Simulation summary

## reaction Ru(dmbd)(CO)3* → Ru(CO)3* + dmbd* on Al-terminated RuAl(100) precovered with 22.3 Ru per nm², 1.61 nm² cell, dmbd: 2,3-dimethylbutadiene
harmonic transition-state theory on optB88-vdW//rev-vdW-DF2 results
remark: the same calculation in rev-vdW-DF2 missed its lab check on clean surfaces' barriers; the surface itself rearranges; the layer rearranges into a higher form than its reference, and a lower one may exist; the search may have missed a lower arrangement of the layer; no saddle was found on the path; may be too fast, as any rise to the separated fragments isn't counted
log10 of the reaction probability per collision from the gas (300 °C): 0.0

## reaction Rh(C2H4)2(Cp)* → Rh(C2H4)(Cp)* + C2H4* on Rh(111) precovered with 7.6 CO per nm², 1.57 nm² surface supercell
harmonic transition-state theory on optB88-vdW//rev-vdW-DF2 results
remark: the same calculation in rev-vdW-DF2 missed its lab check on clean surfaces' barriers; any barrier to entering the layer is left out; may be too fast, as any rise to the separated fragments isn't counted
log10 of the reaction probability per collision from the gas (300 °C, if the layer doesn't block it): -5.5

## the reaction MoO2I2* → MoO2I* + I* on Mo(321) precovered with 12.6 NH per nm², 1.11 nm² cell
harmonic transition-state theory on optB88-vdW//rev-vdW-DF2 results
remark: the same calculation in rev-vdW-DF2 missed its lab check on clean surfaces' barriers; may be too fast, as any rise to the separated fragments isn't counted
log10 of the reaction probability per collision from the gas (300 °C, if the layer doesn't block it): 0.0

## reaction Ru(CH2CHCHCH2)(PhEt)* → Ru(PhEt)* + CH2CHCHCH2* on Ru(10-15) precovered with 11.8 H per nm², 1.69 nm² cell, PhEt: ethylbenzene
harmonic transition-state theory on RPBE//rev-vdW-DF2 results
remark: may be too fast, as any rise to the separated fragments isn't counted
log10 of the reaction probability per collision from the gas (300 °C, if the layer doesn't block it): -8.6

## decomposition of adsorbed NbI5 to adsorbed NbI4 and adsorbed I on silicon-terminated NbSi2(10-12) with 13.7 preadsorbed silicon atoms per square nanometer, 1.53 nm² surface supercell
harmonic transition-state theory on r²SCAN+rVV10//rev-vdW-DF2 results
remark: the same calculation in rev-vdW-DF2 missed its lab check on clean surfaces' barriers; the layer has a lower arrangement that the search missed; the barrier may be too high, as the path starts above the reactants' lowest state; no saddle was found on the path; may be too fast, as any rise to the separated fragments isn't counted
log10 of the reaction probability per collision from the gas (300 °C): 0.0

## SiCl4* → SiCl3* + Cl* on Mo3Si(110), Si-terminated, 3.7 PF3 nm⁻² precoverage, 1.35 nm² surface supercell
harmonic transition-state theory on RPBE//rev-vdW-DF2 results
remark: a lower path may have been missed; DFT didn't follow the whole path; may be too fast, as any rise to the separated fragments isn't counted
log10 of the reaction probability per collision from the gas (300 °C, if the layer doesn't block it): -22.2

## decomposition of adsorbed SiH3Cl to adsorbed SiH2Cl and adsorbed H on silicon-terminated C54 TiSi2(111) with 15.4 preadsorbed fluorine atoms per square nanometer, 1.36 nm² surface supercell
harmonic transition-state theory on rev-vdW-DF2 results
remark: this method missed its lab check on clean surfaces' barriers; the layer has a lower arrangement that the search missed; the barrier may be too high, as the path starts above the reactants' lowest state; the surface itself rearranges; counts from the reactant's rearranged layer; the top may be too high, as its layer is in a higher form than the reactant's; may include a further rebuilding of the surface
log10 of the reaction probability per collision from the gas (300 °C, if the layer doesn't block it): -21.5

## reaction Ni(CH2CHCH2)2* → Ni(CH2CHCH2)* + CH2CHCH2* on Si-terminated NiSi2(111) whose surface already holds 5.2 CH2CHCH2 per nm², 1.15 nm² surface supercell
harmonic transition-state theory on r²SCAN+rVV10//rev-vdW-DF2 results
remark: the same calculation in rev-vdW-DF2 missed its lab check on clean surfaces' barriers; the layer has a lower arrangement that the search missed; the layer rearranges into a higher form than its reference, and a lower one may exist; the search may have missed a lower arrangement of the layer; any barrier to entering the layer is left out; may be too fast, as any rise to the separated fragments isn't counted
log10 of the reaction probability per collision from the gas (300 °C, if the layer doesn't block it): -6.9

## SiH3Cl* → SiH2Cl* + H* on CoSi2(111), Si-terminated, 6.3 CH2CHCH2 nm⁻² precoverage, 1.12 nm² surface supercell
harmonic transition-state theory on RPBE//rev-vdW-DF2 results
remark: the barrier may be too high, as the path starts above the reactants' lowest state; the surface itself rearranges; the layer rearranges into a higher form than its reference, and a lower one may exist; the search may have missed a lower arrangement of the layer; a lower path may have been missed; DFT didn't follow the whole path
log10 of the reaction probability per collision from the gas (300 °C, if the layer doesn't block it): -29.4

## the reaction AlH3(N(CH3)3)* → AlH3* + N(CH3)3* on Al/Sc-terminated Al3Sc(111) precovered with 2.5 acac per nm², 2.03 nm² cell, acac: acetylacetonate
harmonic transition-state theory on rev-vdW-DF2 results
remark: this method missed its lab check on clean surfaces' barriers; the barrier may be too high, as the path starts above the reactants' lowest state; may be too fast, as any rise to the separated fragments isn't counted
log10 of the reaction probability per collision from the gas (300 °C, if the layer doesn't block it): -8.5

## reaction AlH3(N(CH3)3)* → AlH2(N(CH3)3)* + H* on Al/Ir-terminated IrAl(110) precovered with 15.6 Ir per nm², 1.02 nm² surface supercell
harmonic transition-state theory on optB88-vdW//rev-vdW-DF2 results
remark: the same calculation in rev-vdW-DF2 missed its lab check on clean surfaces' barriers; may be too fast, as any rise to the separated fragments isn't counted
log10 of the reaction probability per collision from the gas (300 °C): 0.0

## Ir(211) surface step N2H4(a) → NH2NH(a) + H(a) (1.6 MeCp/nm² preadsorbed), 1.82 nm² surface supercell
harmonic transition-state theory on optB88-vdW//rev-vdW-DF2 results
remark: the same calculation in rev-vdW-DF2 missed its lab check on clean surfaces' barriers; any barrier to entering the layer is left out
log10 of the reaction probability per collision from the gas (300 °C, if the layer doesn't block it): 0.0